DFT results

compound & case & method & Bader effective charge of ruthenium in the ground state [e] & final-state Bader charge of Ru, including the core-hole charge [e] \\
\hline
(2×2)-O/Ru(0001) (0.25 ML, hcp hollow) & surface Ru atom (bonded to 9 Ru, and to F of the adsorbate; 1.2 Å below the adsorbate-free surface's top heavy atom) beside intact adsorbed CH2F2, θ = 0.99 nm⁻² & r²SCAN on r²SCAN+rVV10 geometries & 0.10 & -0.18 \\